Calculated properties

C6H5Cl2NaO4S (P2_1/c) by r2SCAN+rVV10 => energy above hull 225 meV/atom, cohesive energy 4.66 eV/atom, density 1.89 g/cm³